Relaxed structures from a DFT study of these cases:
- an O vacancy with added N near the interface of amorphous ZrO2 on amorphous SiO2
- an O vacancy near the interface of amorphous ZrO2 on amorphous SiO2

They can include metastable forms and reference structures, such as a clean host or a free molecule. Learned potentials proposed many of the starting structures, and made any amorphous part.

A periodic cell (NO149Si35Zr40, charge +2, net moment 1 μB), relaxed in r2SCAN:
225
Lattice="11 0 0 0 11 0 0 0 24.5741" pbc="T T T"
Zr 8.066 7.378 0.038
O 7.036 3.711 0.115
Si 7.988 2.379 0.201
Zr 3.272 10.779 0.209
O 0.746 8.69 0.437
O 1.237 3.273 0.532
O 7.027 1.258 0.948
Zr 4.353 7.607 0.881
O 9.32 2.812 1.063
Zr 10.662 4.663 1.122
O 6.276 7.991 1.239
Zr 10.781 10.334 1.23
O 1.585 0.295 1.26
O 8.768 5.828 1.355
O 9.037 8.729 1.371
Zr 7.256 10.078 1.476
O 3.964 0.867 1.867
O 9.067 0.154 1.999
O 3.307 9.216 1.951
Zr 2.251 2.151 2.075
O 0.65 5.951 2.3
O 4.195 3.345 2.479
O 3.469 6.683 2.476
Zr 5.688 1.947 2.692
O 0.237 9.157 2.946
O 5.813 10.784 2.939
O 0.258 1.63 2.997
O 7.406 3.02 2.974
Zr 7.886 5 3.01
Zr 9.296 1.929 3.107
O 9.828 4.189 3.212
Zr 1.718 7.713 3.212
O 7.561 9.174 3.319
O 1.709 3.631 3.433
Zr 9.372 8.321 3.402
Zr 3.705 10.464 3.531
O 5.953 5.46 3.569
Zr 3.93 5.03 3.65
O 2.608 1.078 3.978
O 8.32 6.644 4.204
Zr 0.379 5.079 4.35
O 8.214 0.635 4.389
O 10.938 7.183 4.469
O 2.213 6.034 4.647
O 2.739 8.795 4.583
O 5.45 1.694 4.67
Zr 6.693 10.173 4.87
Zr 1.155 2.063 5.02
O 10.008 2.393 5.224
O 9.274 9.119 5.339
O 4.682 10.232 5.28
O 3.886 3.876 5.377
O 7.585 4.413 5.488
Zr 6.581 6.246 5.537
O 6.186 8.235 5.481
O 4.527 6.304 5.594
O 0.309 0.212 5.655
O 1.259 3.932 5.89
Zr 9.234 0.408 6.112
O 10.178 5.364 6.071
Zr 4.201 8.394 6.203
Zr 9.877 7.388 6.287
Zr 4.494 2.177 6.361
Zr 9.043 3.691 6.58
Zr 2.793 5.181 6.625
O 2.44 1.619 6.701
O 7.327 10.703 6.751
O 8.052 6.79 7.049
O 0.507 8.109 7.248
Zr 0.928 10.172 7.207
O 8.442 1.875 7.26
O 3.262 7.012 7.548
O 2.833 9.662 7.483
O 4.912 0.564 7.633
O 5.943 2.889 7.668
O 9.903 10.363 7.813
O 3.44 3.716 8.021
O 5.153 8.752 8.012
O 1.277 5.566 8.145
O 0.072 3.045 8.203
O 5.79 5.772 8.25
Zr 6.814 1.013 8.299
Zr 1.9 2.285 8.606
O 8.858 4.301 8.55
O 1.011 0.442 8.775
Zr 7.748 6.02 8.931
Zr 1.799 7.453 8.853
Zr 4.039 10.383 9.066
Zr 5.121 3.997 9.342
Zr 10.859 4.656 9.352
O 9.745 6.564 9.433
Zr 4.968 7.387 9.461
O 3.406 1.348 9.652
O 0.515 8.997 9.749
O 6.136 10.466 9.709
O 8.463 1.142 9.758
O 3.261 8.526 9.824
Zr 10.159 10.911 9.785
O 7.045 7.582 9.981
O 3.753 5.85 10.051
O 6.009 2.223 10.175
O 6.911 4.644 10.305
O 1.408 3.637 10.476
Zr 7.988 2.932 10.727
O 1.099 6.403 10.661
Zr 10.46 7.779 10.819
O 9.125 9.347 10.79
O 9.827 3.838 11.06
Zr 7.078 9.418 11.095
O 10.906 1.032 11.188
O 4.047 3.695 11.166
O 3.928 10.599 11.396
O 5.2 8.332 11.464
Zr 4.209 1.708 11.572
Zr 2.641 5.121 11.592
Zr 0.245 2.72 12.087
Si 4.185 9.295 12.305
O 7.352 10.855 12.392
O 2.379 1.963 12.517
O 7.929 2.401 12.603
O 9.447 6.867 12.691
N 10.71 7.388 12.951
O 2.862 8.688 13.046
O 5.479 1.592 13.064
Si 7.035 1.192 13.241
O 3.499 5.92 13.212
O 0.987 4.418 13.27
O 7.332 8.197 13.322
O 5.148 9.727 13.576
O 0.311 1.896 13.934
Si 1.854 1.455 13.996
Si 8.366 7.169 14.002
O 2.021 10.873 14.1
Si 6.092 8.703 14.372
Si 2.337 9.361 14.443
O 9.64 4.126 14.502
O 7.718 5.821 14.509
Si 4.325 6.018 14.592
O 5.351 7.306 14.625
Si 0.242 4.488 14.736
Si 10.954 7.497 14.732
O 7.416 0.944 14.789
O 5.09 4.596 14.807
O 0.953 8.688 14.945
O 2.769 2.186 15.082
O 9.398 7.826 15.062
O 0.428 6.067 15.172
Si 8.403 4.638 15.436
O 6.955 9.438 15.525
O 3.378 9.221 15.655
O 7.198 3.704 15.972
O 3.46 6.246 15.959
Si 7.635 10.89 15.974
O 0.677 3.751 16.086
Si 5.577 3.849 16.174
O 4.925 2.389 16.447
O 9.199 10.909 16.416
Si 3.373 1.946 16.562
O 9.152 5.298 16.69
O 3.054 0.432 16.985
O 0.313 1.342 17.131
Si 3.377 9.876 17.146
O 6.876 0.314 17.324
Si 0.9 2.848 17.406
O 5.045 4.758 17.423
Si 4.174 6.14 17.425
O 2.508 2.83 17.611
Si 9.962 0.617 17.678
O 5.27 7.304 17.679
O 4.816 9.825 17.776
O 2.408 9.003 18.087
Si 8.925 5.673 18.241
O 7.584 6.497 18.362
Si 6.168 10.35 18.395
O 9.133 1.799 18.451
O 3.051 6.411 18.559
O 0.174 3.404 18.747
O 10.172 6.575 18.696
O 7.012 9.004 18.723
Si 6.433 7.49 18.793
O 10.238 10.488 18.8
O 8.737 4.328 19.094
Si 2.599 7.845 19.218
Si 9.69 3.057 19.328
O 5.901 0.185 19.731
O 1.189 7.663 19.912
Si 10.666 7.232 20.081
O 5.935 7.105 20.286
O 3.663 8.347 20.348
Si 9.806 10.162 20.332
O 9.822 8.556 20.489
O 8.332 10.708 20.703
Si 6.933 0.485 20.923
O 9.652 2.78 20.933
O 7.155 2.071 21.001
O 10.517 6.12 21.256
Si 4.727 7.539 21.277
O 10.869 10.906 21.309
Si 8.312 2.811 21.851
O 3.943 6.262 21.88
O 7.795 4.293 22.227
O 6.214 0 22.282
O 5.38 8.486 22.445
O 1.091 7.492 22.727
Si 0.409 0.346 22.757
O 0.99 1.876 22.756
Si 10.729 6.561 22.802
O 2.587 4.113 22.942
O 5.189 4.202 22.896
Si 3.869 5.136 23.057
O 1.698 10.287 23.087
Si 6.087 9.721 23.226
O 8.477 2.011 23.266
O 9.484 7.442 23.286
Si 6.675 4.616 23.363
Si 1.977 2.799 23.672
O 6.752 6.163 23.742
Si 1.594 8.681 23.662
O 10.86 5.341 23.863
O 7.497 9.358 23.944
O 10.404 0.056 23.961
O 3.172 8.648 24.04
O 3.112 1.786 24.252
O 3.905 5.931 24.464
O 5.248 10.17 24.569

A periodic cell (NO149Si35Zr40, charge +3), relaxed in r2SCAN:
225
Lattice="11 0 0 0 11 0 0 0 24.5741" pbc="T T T"
Zr 8.057 7.386 0.026
O 7.01 3.707 0.116
Si 7.976 2.387 0.199
Zr 3.265 10.753 0.211
O 0.759 8.66 0.43
O 1.219 3.283 0.548
Zr 4.361 7.6 0.858
O 7.034 1.261 0.97
O 9.297 2.835 1.074
Zr 10.637 4.664 1.111
O 6.276 8.011 1.238
Zr 10.756 10.292 1.192
O 1.564 0.266 1.28
O 8.76 5.856 1.381
O 9.036 8.745 1.363
Zr 7.243 10.081 1.474
O 3.955 0.862 1.876
O 3.314 9.219 1.931
O 9.086 0.169 2.014
Zr 2.238 2.113 2.053
O 0.645 5.924 2.313
O 4.134 3.361 2.534
O 3.482 6.688 2.464
Zr 5.658 1.957 2.706
O 0.234 9.142 2.932
O 5.807 10.79 2.945
O 0.253 1.652 2.95
O 7.382 3.039 2.991
Zr 7.898 5.024 3.037
Zr 9.24 1.941 3.112
O 9.807 4.187 3.229
Zr 1.716 7.7 3.195
O 7.558 9.171 3.312
Zr 9.37 8.32 3.399
O 1.546 3.513 3.504
Zr 3.7 10.45 3.531
O 5.982 5.503 3.608
Zr 3.999 5.091 3.678
O 2.572 1.046 3.971
O 8.35 6.648 4.25
O 8.186 0.647 4.389
Zr 0.344 5.091 4.362
O 10.953 7.193 4.476
O 2.221 5.998 4.609
O 2.752 8.77 4.568
O 5.415 1.708 4.669
Zr 6.687 10.158 4.87
Zr 1.148 2.022 5.049
O 10.012 2.374 5.218
O 9.261 9.13 5.329
O 4.678 10.229 5.283
O 3.851 3.865 5.369
O 7.606 4.418 5.526
O 6.184 8.223 5.488
O 0.296 0.177 5.638
Zr 6.602 6.239 5.615
O 4.528 6.289 5.606
O 1.268 3.947 5.889
Zr 9.222 0.387 6.11
O 10.191 5.367 6.093
Zr 4.203 8.4 6.211
Zr 9.883 7.408 6.285
Zr 4.481 2.183 6.38
Zr 9.066 3.67 6.613
Zr 2.821 5.192 6.642
O 2.421 1.61 6.713
O 7.317 10.698 6.747
O 8.078 6.816 7.074
O 0.51 8.125 7.245
Zr 0.926 10.191 7.225
O 8.446 1.861 7.262
O 2.823 9.654 7.501
O 4.907 0.561 7.635
O 3.28 7.017 7.556
O 5.941 2.887 7.664
O 9.896 10.354 7.813
O 3.443 3.71 8.011
O 5.158 8.757 8.012
O 0.085 3.097 8.121
O 1.291 5.581 8.132
O 5.819 5.775 8.209
Zr 6.808 1.011 8.305
Zr 1.892 2.292 8.638
O 8.859 4.294 8.569
O 0.971 0.477 8.779
Zr 1.801 7.475 8.844
Zr 7.762 6.026 8.952
Zr 4.054 10.374 9.08
Zr 5.13 3.999 9.348
Zr 10.863 4.67 9.354
O 9.754 6.56 9.458
Zr 4.975 7.379 9.46
O 3.402 1.338 9.646
O 6.143 10.466 9.715
O 8.461 1.152 9.757
O 3.269 8.513 9.829
O 0.527 9.008 9.754
Zr 10.136 10.909 9.796
O 3.79 5.825 10.046
O 7.043 7.581 9.983
O 6.011 2.227 10.168
O 6.902 4.654 10.308
O 1.401 3.619 10.445
O 1.117 6.39 10.641
Zr 7.987 2.939 10.731
Zr 10.484 7.786 10.841
O 9.121 9.331 10.788
O 9.834 3.835 11.049
Zr 7.078 9.412 11.116
O 10.894 1.024 11.195
O 4.039 3.679 11.159
O 3.929 10.59 11.389
O 5.201 8.324 11.458
Zr 4.205 1.697 11.579
Zr 2.653 5.113 11.599
Zr 0.24 2.711 12.093
Si 4.187 9.286 12.303
O 7.372 10.867 12.382
O 2.372 1.961 12.509
O 7.934 2.41 12.604
O 9.444 6.854 12.691
N 10.704 7.377 12.944
O 2.868 8.681 13.046
O 5.487 1.591 13.054
Si 7.044 1.196 13.242
O 3.511 5.915 13.201
O 1 4.411 13.254
O 7.339 8.198 13.319
O 5.163 9.728 13.56
O 0.312 1.894 13.936
Si 1.857 1.453 13.996
Si 8.364 7.166 14.01
O 2.03 10.872 14.085
Si 6.096 8.705 14.373
Si 2.342 9.361 14.442
O 9.647 4.138 14.482
O 7.714 5.818 14.511
Si 4.334 6.015 14.588
O 5.353 7.308 14.613
Si 0.249 4.493 14.724
Si 10.958 7.501 14.71
O 7.417 0.944 14.786
O 5.097 4.594 14.799
O 0.954 8.691 14.934
O 2.775 2.188 15.074
O 0.447 6.072 15.149
O 9.403 7.817 15.063
Si 8.409 4.634 15.431
O 6.959 9.438 15.523
O 3.384 9.226 15.652
O 3.464 6.245 15.949
O 7.205 3.696 15.962
Si 7.637 10.893 15.975
O 0.678 3.755 16.075
Si 5.583 3.847 16.169
O 4.928 2.389 16.44
O 9.201 10.917 16.415
Si 3.377 1.948 16.559
O 9.163 5.285 16.684
O 3.05 0.435 16.977
O 0.313 1.352 17.124
Si 3.375 9.879 17.147
O 6.871 0.316 17.32
Si 0.902 2.857 17.402
O 5.052 4.761 17.414
Si 4.178 6.141 17.418
O 2.51 2.838 17.601
Si 9.965 0.624 17.675
O 5.27 7.309 17.669
O 4.809 9.831 17.788
O 2.402 9.002 18.08
Si 8.925 5.673 18.233
O 7.583 6.497 18.343
Si 6.168 10.353 18.395
O 9.138 1.802 18.458
O 3.054 6.41 18.552
O 0.176 3.414 18.741
O 10.169 6.58 18.685
O 7.012 9.006 18.719
Si 6.435 7.492 18.782
O 10.246 10.491 18.792
O 8.738 4.333 19.096
Si 2.598 7.843 19.21
Si 9.694 3.064 19.328
O 5.912 0.193 19.73
O 1.191 7.654 19.91
Si 10.664 7.234 20.069
O 5.936 7.106 20.277
O 3.66 8.349 20.343
Si 9.815 10.165 20.322
O 9.828 8.56 20.487
O 8.346 10.719 20.706
Si 6.945 0.495 20.917
O 9.661 2.791 20.937
O 7.163 2.081 21.004
O 10.502 6.121 21.247
Si 4.727 7.541 21.265
O 10.887 10.905 21.297
Si 8.32 2.82 21.851
O 3.941 6.268 21.88
O 7.803 4.302 22.239
O 6.224 0.01 22.278
O 5.383 8.487 22.441
Si 0.414 0.344 22.745
O 1.09 7.481 22.714
O 0.994 1.873 22.769
Si 10.72 6.559 22.788
O 5.186 4.203 22.881
O 2.584 4.11 22.952
Si 3.866 5.135 23.047
O 1.701 10.283 23.097
Si 6.086 9.729 23.212
O 8.48 2.019 23.272
O 9.484 7.447 23.287
Si 6.668 4.615 23.36
Si 1.599 8.665 23.646
Si 1.964 2.807 23.687
O 6.743 6.161 23.757
O 10.4 0.044 23.944
O 10.842 5.342 23.86
O 7.491 9.366 23.948
O 3.177 8.639 24.026
O 3.078 1.795 24.318
O 3.905 5.923 24.46
O 5.241 10.186 24.556

A periodic cell (NO149Si35Zr40, charge +1), relaxed in r2SCAN:
225
Lattice="11 0 0 0 11 0 0 0 24.5741" pbc="T T T"
O 7.04 3.718 0.088
Zr 8.061 7.374 0.066
Si 7.993 2.393 0.197
Zr 3.284 10.787 0.219
O 1.236 3.287 0.536
O 0.76 8.711 0.466
O 7.031 1.274 0.942
Zr 4.345 7.604 0.891
O 9.317 2.824 1.071
Zr 10.644 4.664 1.144
O 6.265 7.994 1.224
O 1.595 0.31 1.259
Zr 10.786 10.364 1.26
O 8.745 5.867 1.439
O 9.042 8.75 1.363
Zr 7.256 10.095 1.469
O 3.972 0.883 1.875
O 3.33 9.239 1.947
O 9.052 0.163 2
Zr 2.251 2.16 2.084
O 0.652 5.946 2.298
O 4.191 3.367 2.5
O 3.465 6.693 2.488
Zr 5.684 1.964 2.714
O 5.825 10.794 2.945
O 0.236 1.605 2.981
O 7.4 3.042 2.988
O 0.225 9.171 2.957
Zr 9.28 1.934 3.118
Zr 7.888 5.024 3.126
O 9.832 4.183 3.228
Zr 1.703 7.72 3.223
O 7.537 9.139 3.292
O 1.677 3.615 3.437
Zr 9.359 8.312 3.389
Zr 3.719 10.475 3.538
O 5.955 5.476 3.647
Zr 3.941 5.049 3.688
O 2.592 1.07 3.974
O 8.344 6.665 4.304
O 8.19 0.632 4.381
Zr 0.38 5.08 4.36
O 10.94 7.191 4.451
O 2.733 8.806 4.576
O 5.401 1.709 4.67
O 2.206 6.04 4.653
Zr 6.707 10.124 4.872
Zr 1.143 2.053 5.025
O 10 2.378 5.226
O 9.235 9.139 5.311
O 4.7 10.211 5.276
O 3.859 3.874 5.388
O 7.628 4.421 5.504
O 6.179 8.193 5.498
O 0.291 0.2 5.644
O 4.495 6.296 5.629
Zr 6.553 6.214 5.678
O 1.242 3.926 5.886
Zr 9.215 0.404 6.109
O 10.18 5.377 6.073
Zr 4.178 8.388 6.215
Zr 9.842 7.393 6.261
Zr 4.462 2.175 6.384
Zr 9.085 3.68 6.622
O 2.409 1.613 6.706
Zr 2.768 5.179 6.654
O 7.31 10.692 6.747
O 8.069 6.808 7.103
O 8.414 1.873 7.248
O 0.469 8.119 7.228
Zr 0.909 10.178 7.209
O 2.811 9.658 7.48
O 4.889 0.552 7.635
O 3.242 7.01 7.572
O 5.918 2.881 7.667
O 9.88 10.363 7.8
O 3.415 3.703 8.026
O 5.138 8.752 7.999
O 1.238 5.578 8.12
O 0.053 3.075 8.176
O 5.817 5.763 8.181
Zr 6.791 1.002 8.303
Zr 1.861 2.282 8.631
O 8.843 4.284 8.571
O 0.97 0.455 8.766
Zr 1.742 7.472 8.85
Zr 7.767 6.025 8.984
Zr 4.029 10.365 9.08
Zr 5.108 3.996 9.352
Zr 10.848 4.674 9.386
Zr 4.942 7.366 9.442
O 9.718 6.515 9.551
O 8.441 1.141 9.744
O 3.378 1.319 9.653
O 6.112 10.456 9.716
O 3.242 8.505 9.813
O 0.505 9.01 9.755
Zr 10.131 10.874 9.787
O 3.805 5.792 10.047
O 6.994 7.578 9.971
O 5.988 2.216 10.169
O 6.884 4.641 10.308
O 1.392 3.614 10.466
O 1.132 6.379 10.616
Zr 7.979 2.924 10.719
O 9.076 9.316 10.732
Zr 10.488 7.789 10.94
O 9.819 3.797 11.06
Zr 7.064 9.392 11.114
O 10.879 1.015 11.175
O 4.016 3.663 11.171
O 5.168 8.299 11.45
O 3.909 10.572 11.405
Zr 4.194 1.683 11.572
Zr 2.621 5.111 11.595
Zr 0.229 2.689 12.102
Si 4.184 9.269 12.316
O 7.376 10.87 12.36
O 2.362 1.919 12.512
O 7.909 2.413 12.599
O 9.514 6.748 12.68
N 10.789 7.607 12.932
O 5.473 1.569 13.059
O 2.884 8.665 13.09
Si 7.035 1.186 13.227
O 3.506 5.917 13.187
O 1.011 4.384 13.25
O 7.372 8.191 13.277
O 5.2 9.704 13.542
O 0.299 1.842 13.931
Si 8.456 7.148 13.908
Si 1.845 1.418 13.996
O 2.033 10.844 14.122
Si 6.146 8.673 14.336
O 9.654 4.111 14.486
O 7.735 5.831 14.456
Si 2.353 9.334 14.489
Si 4.339 6.02 14.561
O 5.376 7.292 14.588
Si 10.967 7.539 14.637
Si 0.245 4.534 14.708
O 7.428 0.927 14.771
O 5.08 4.587 14.777
O 2.764 2.164 15.072
O 0.414 6.092 15.126
O 9.402 7.802 15.052
O 1.009 8.659 15.056
Si 8.408 4.659 15.388
O 6.971 9.418 15.509
O 3.442 9.246 15.672
O 7.204 3.712 15.927
O 3.482 6.262 15.932
Si 7.636 10.871 15.955
O 0.693 3.771 16.051
Si 5.588 3.854 16.142
O 4.926 2.401 16.431
O 9.192 10.903 16.43
Si 3.376 1.951 16.551
O 9.137 5.294 16.671
O 3.075 0.444 17.009
O 0.308 1.36 17.104
Si 3.386 9.884 17.165
O 6.843 0.304 17.286
Si 0.898 2.87 17.366
O 5.069 4.773 17.393
Si 4.202 6.157 17.393
O 2.506 2.843 17.59
O 5.302 7.317 17.647
Si 9.973 0.621 17.667
O 4.791 9.82 17.872
O 2.391 9.008 18.082
Si 8.928 5.667 18.219
O 7.601 6.505 18.383
Si 6.176 10.358 18.395
O 9.138 1.791 18.455
O 3.087 6.425 18.537
O 0.172 3.417 18.714
O 10.182 6.549 18.699
O 7.033 9.017 18.714
Si 6.447 7.505 18.778
O 10.28 10.505 18.799
O 8.731 4.321 19.076
Si 2.603 7.844 19.202
Si 9.697 3.062 19.311
O 5.947 0.211 19.725
O 1.206 7.619 19.91
Si 10.675 7.217 20.076
O 5.925 7.127 20.268
O 3.65 8.358 20.345
Si 9.842 10.166 20.324
O 9.853 8.559 20.472
O 8.369 10.712 20.7
Si 6.974 0.493 20.92
O 9.679 2.799 20.922
O 7.19 2.079 21.003
O 10.509 6.128 21.273
Si 4.723 7.556 21.266
O 10.894 10.904 21.318
Si 8.344 2.828 21.847
O 3.944 6.277 21.878
O 7.812 4.308 22.21
O 6.251 0.005 22.275
O 5.378 8.505 22.431
Si 0.42 0.35 22.77
O 0.997 1.881 22.766
Si 10.708 6.577 22.818
O 1.077 7.502 22.753
O 2.592 4.121 22.943
O 5.198 4.216 22.87
Si 3.875 5.145 23.05
O 1.708 10.293 23.101
Si 6.097 9.729 23.219
O 8.509 2.033 23.265
Si 6.686 4.625 23.343
O 9.467 7.465 23.294
Si 1.981 2.81 23.682
O 6.766 6.17 23.727
Si 1.595 8.689 23.684
O 10.82 5.357 23.884
O 7.497 9.355 23.949
O 10.413 0.059 23.973
O 3.176 8.646 24.047
O 3.119 1.801 24.26
O 3.915 5.929 24.462
O 5.256 10.199 24.553

A periodic cell (NO149Si35Zr40, charge +4, net moment 1 μB), relaxed in r2SCAN:
225
Lattice="11 0 0 0 11 0 0 0 24.5741" pbc="T T T"
O 6.995 3.696 0.133
Si 7.977 2.386 0.201
Zr 3.242 10.721 0.231
O 0.783 8.607 0.424
O 1.215 3.292 0.548
Zr 4.35 7.566 0.866
O 7.068 1.248 1.002
O 9.287 2.853 1.086
Zr 10.626 4.66 1.087
Zr 10.741 10.232 1.134
O 6.257 8.025 1.245
O 1.518 0.263 1.309
O 8.76 5.862 1.334
O 9.015 8.753 1.356
Zr 7.227 10.073 1.476
O 3.938 0.841 1.889
O 3.295 9.201 1.933
Zr 2.249 2.111 2.029
O 9.173 0.184 2.066
O 0.611 5.909 2.342
O 3.453 6.661 2.48
O 4.095 3.344 2.553
Zr 5.631 1.941 2.716
O 0.226 9.116 2.915
O 0.288 1.789 2.96
O 7.356 3.039 3
Zr 7.869 5.039 2.961
O 5.781 10.781 2.956
Zr 9.17 1.956 3.127
O 9.753 4.196 3.237
Zr 1.692 7.684 3.195
O 7.556 9.195 3.314
Zr 9.357 8.327 3.4
O 1.466 3.467 3.537
Zr 3.674 10.426 3.539
O 5.967 5.487 3.598
Zr 3.991 5.081 3.698
O 2.546 1.022 3.976
O 8.32 6.635 4.197
O 8.144 0.662 4.402
Zr 0.27 5.099 4.367
O 10.936 7.198 4.49
O 2.18 5.921 4.644
O 2.751 8.726 4.572
O 5.404 1.711 4.676
Zr 6.657 10.163 4.877
Zr 1.149 1.953 5.099
O 10.005 2.352 5.205
O 9.237 9.127 5.33
O 4.644 10.236 5.302
O 3.762 3.824 5.366
O 6.155 8.224 5.475
O 0.279 0.139 5.649
O 7.571 4.412 5.577
Zr 6.612 6.231 5.594
O 4.523 6.255 5.606
O 1.226 3.898 5.979
Zr 9.197 0.363 6.12
O 10.159 5.381 6.085
Zr 4.203 8.397 6.222
Zr 9.885 7.433 6.309
Zr 4.477 2.17 6.394
Zr 9.061 3.654 6.61
O 2.418 1.559 6.741
Zr 2.836 5.209 6.665
O 7.293 10.701 6.75
O 8.068 6.84 7.062
O 0.513 8.15 7.248
O 8.456 1.849 7.28
Zr 0.908 10.221 7.288
O 3.312 7.013 7.578
O 2.79 9.633 7.565
O 4.899 0.558 7.656
O 5.937 2.881 7.668
O 9.865 10.333 7.827
O 0.138 3.209 7.89
O 3.447 3.704 8.011
O 5.157 8.759 8.022
O 1.292 5.621 8.104
O 5.823 5.771 8.211
Zr 6.8 1.014 8.323
O 8.897 4.306 8.561
Zr 1.926 2.3 8.671
O 0.858 0.581 8.788
Zr 1.813 7.51 8.838
Zr 7.762 6.034 8.936
Zr 4.085 10.35 9.107
Zr 10.868 4.726 9.326
Zr 5.133 4.003 9.364
O 9.767 6.586 9.428
Zr 4.982 7.364 9.47
O 3.376 1.311 9.648
O 0.532 9.041 9.745
O 6.161 10.46 9.73
O 8.449 1.182 9.764
Zr 10.084 10.925 9.824
O 3.279 8.497 9.857
O 7.051 7.574 9.982
O 3.806 5.806 10.053
O 5.996 2.23 10.18
O 6.909 4.658 10.3
O 1.366 3.595 10.373
O 1.108 6.386 10.618
Zr 7.984 2.955 10.758
Zr 10.492 7.805 10.829
O 9.11 9.319 10.795
O 9.843 3.84 11.014
O 10.844 1.002 11.245
O 4.005 3.66 11.151
Zr 7.071 9.399 11.16
O 3.942 10.58 11.392
O 5.204 8.306 11.462
Zr 4.205 1.687 11.598
Zr 2.646 5.112 11.612
Zr 0.227 2.705 12.099
Si 4.195 9.274 12.312
O 7.399 10.9 12.358
O 2.353 1.95 12.494
O 7.931 2.441 12.627
O 9.495 6.902 12.686
N 10.753 7.432 12.955
O 5.491 1.593 13.056
O 2.884 8.68 13.069
Si 7.054 1.207 13.249
O 1.015 4.417 13.227
O 3.518 5.923 13.181
O 7.367 8.217 13.316
O 5.201 9.731 13.538
O 0.311 1.905 13.936
Si 1.852 1.449 13.997
Si 8.401 7.184 14
O 2.021 10.868 14.08
Si 6.115 8.706 14.376
O 9.667 4.142 14.458
O 7.746 5.831 14.476
Si 2.363 9.368 14.467
Si 4.346 6.021 14.575
O 5.369 7.308 14.587
Si 0.266 4.495 14.712
Si 10.987 7.515 14.747
O 7.422 0.934 14.786
O 5.101 4.596 14.771
O 0.99 8.693 14.989
O 2.787 2.183 15.056
O 0.466 6.072 15.131
O 9.428 7.834 15.066
Si 8.424 4.64 15.404
O 6.971 9.434 15.53
O 3.434 9.252 15.653
O 7.214 3.703 15.922
O 3.476 6.259 15.93
Si 7.647 10.891 15.982
O 0.696 3.755 16.058
Si 5.595 3.854 16.144
O 4.941 2.396 16.418
O 9.21 10.924 16.413
Si 3.39 1.955 16.548
O 9.165 5.29 16.665
O 3.065 0.444 16.973
O 0.325 1.357 17.117
Si 3.392 9.891 17.157
O 6.873 0.317 17.319
Si 0.915 2.863 17.391
O 5.068 4.773 17.386
Si 4.191 6.15 17.402
O 2.525 2.848 17.585
Si 9.982 0.625 17.673
O 5.279 7.322 17.655
O 4.808 9.841 17.835
O 2.406 9.001 18.065
Si 8.925 5.67 18.216
O 7.582 6.492 18.338
Si 6.183 10.358 18.406
O 9.158 1.796 18.472
O 3.066 6.412 18.535
O 0.189 3.423 18.73
O 10.168 6.582 18.664
O 7.028 9.008 18.72
Si 6.442 7.496 18.774
O 10.258 10.48 18.779
O 8.747 4.331 19.081
Si 2.599 7.841 19.195
Si 9.712 3.07 19.326
O 5.942 0.204 19.739
O 1.192 7.645 19.893
Si 10.664 7.23 20.048
O 5.934 7.11 20.27
O 3.65 8.344 20.342
Si 9.832 10.159 20.309
O 9.832 8.555 20.482
O 8.376 10.732 20.72
Si 6.975 0.51 20.921
O 9.683 2.815 20.942
O 7.188 2.097 21.01
O 10.497 6.115 21.228
Si 4.728 7.546 21.257
O 10.927 10.888 21.274
Si 8.342 2.835 21.855
O 3.953 6.274 21.895
O 6.246 0.035 22.284
O 7.82 4.311 22.267
O 5.385 8.505 22.429
Si 0.426 0.324 22.727
O 1.099 7.462 22.692
O 1.002 1.853 22.778
Si 10.724 6.548 22.765
O 2.591 4.094 22.949
O 5.19 4.191 22.878
Si 3.87 5.125 23.042
O 1.71 10.263 23.115
Si 6.072 9.751 23.203
O 8.494 2.028 23.281
O 9.493 7.441 23.282
Si 6.664 4.608 23.369
Si 1.617 8.631 23.633
Si 1.963 2.8 23.689
O 10.848 5.335 23.846
O 6.722 6.154 23.778
O 10.389 0.009 23.906
O 3.192 8.611 24.028
O 7.473 9.378 23.955
O 3.058 1.79 24.365
O 3.901 5.893 24.471
O 5.224 10.217 24.545
Zr 8.043 7.402 24.56
